Simulation summary

With r2SCAN meta-GGA, we obtain for a selenium substitutional in diamond cubic elemental silicon (net spin 1 μB at charge +1 and 0 μB at charge 0) (remark: this method missed its lab check) a (+/0) CTL above the VBM of 0.58 eV and a donor ionization energy (+/0) of 0.20 eV. Measurements on Si (Fd-3m) find a defect level below the conduction band of 306.7 meV (for Se, donor, optical ionisation energy).
Calculations on Nb on W's site beside a vacancy of Se in free-standing monolayer 2H-WSe2 with r2SCAN+rVV10 (remark: such values missed their lab check) yield an acceptor ionization energy (0/-) of 0.46 eV, a (0/-) CTL below the CBM of 1.25 eV and a (0/-1) charge transition level relative to the vacuum level of -4.89 eV.